First-principles data

crystal  space group  method  remark  formation enthalpy [eV/atom]
Ti4NiPd  Cmmm  DFT-HSE06  -  -0.37
PdZn4Sr  P-6m2, #187  DFT-PBEsol  -  -0.35
In4BSb5  Imm2, #44  DFT-HSE06  -  0.00
Pt2TaMgSr  I-4m2, #119  DFT-r2SCAN  -  -0.64
Al3InNSb3  R3m, #160  DFT (LDA)  doubtful: it includes the strain energy of another functional's geometry  -0.14
LuYSbTe  C2/m, #12  r²SCAN+D3(BJ)-ATM  -  -1.43
PtAl2BaSi  I4mm, #107  DFT-PBEsol  -  -0.72
MgP4O8  P-1, #2  r²SCAN+D3(BJ)-ATM  -  -1.53
Zn4MgS4Te  R3m, #160  AM05  doubtful: it includes the strain energy of another functional's geometry  -0.72
Bi2Ba3  R-3, #148  PET-OMat-S (machine-learned potential)  -  -0.92
Al2CuZnLi4  Cmmm, #65  DFT (LDA)  doubtful: it includes the strain energy of another functional's geometry  -0.13
AlCuCl4  I-4, #82  vdW-DF3-opt2  -  -1.33
Cu2ZnGeTe4  I-42m  DFT-PBEsol  -  -0.14
OsInO4  P21/c  DFT-PBEsol  -  -1.25
MgMnC2O6  R-3, #148  DFT-r2SCAN  -  -2.00
YLuTaAsO8  I-4m2  DFT-r2SCAN  -  -2.99
ZnAgF3  Pm-3m, #221  DFT-PBEsol  -  -1.67
TiBC  P63/mmc, #194  RPA@r²SCAN  -  -0.51
Al5PdTi  P4/mmm, #123  DFT-HSE06  doubtful: it includes the strain energy of another functional's geometry  -0.53
ZnBeTe2  P3m1, #156  PET-OMAD-S+D3(BJ) (machine-learned potential)  -  -0.27
WMo2S5Te  Cm  SCAN+rVV10  -  -0.83
V3C  Cmcm, #63  PET-OMat-S (machine-learned potential)  -  -0.35
RuWV4  Cmmm, #65  r²SCAN+D3(BJ)  -  -0.26
BaSe3  C2/m  rev-vdW-DF2  -  -1.04